First-principles data

[PBEsol] PdScZn4 (F-43m), neutral Sc-on-Zn antisite defect, 24-atom cell, μ_i = μ_i(pure element): E_form = 1.09 eV
[PET-OMat-S (machine-learned potential)] As4Ni2Pd2TiZr2 (Pm): heat of formation = -0.77 eV per atom
[r²SCAN] Au2Co3Mn2NNi (Fmm2): net spin moment = 1.33 μ_B/atom
[r²SCAN] V5Ga3 (Fmmm), neutral Ga vacancy (10-fold site), 32-atom cell: average outward relaxation of the first-neighbor shell around the defect = -0.072 Å, greatest distance moved by any host atom = 0.155 Å
[PBEsol] GeMgO6Y2 (R-3), (11-20) slab, slab thickness = 8.1 Å: surface energy per unit area = 1.18 J m-2
[r²SCAN] Pt5GaP (P4/mmm), Cd substituting for Ga, 1 in 4: energy of substitution = 0.44 eV
[BEEF-vdW] VNi3Se4 (P-43m), Pt substituting for Ni, 1 in 12 (remark: doubtful: it includes the strain energy of another functional's geometry): energy of substitution = 0.35 eV
[r2SCAN+D3(BJ)] Ta3Te2 (I4/mmm), sheet, 1 layer thick: average nearest-neighbor distance = 2.879 Å, thickness between the outermost atoms = 6.026 Å, a = 3.472 Å